I4/mmm VNi3(101) on R-3m KSmS2(10-14) / r2SCAN+rVV10 / shortest distance across the interface: 2.16 Å / interfacial dipole: 1.47 eV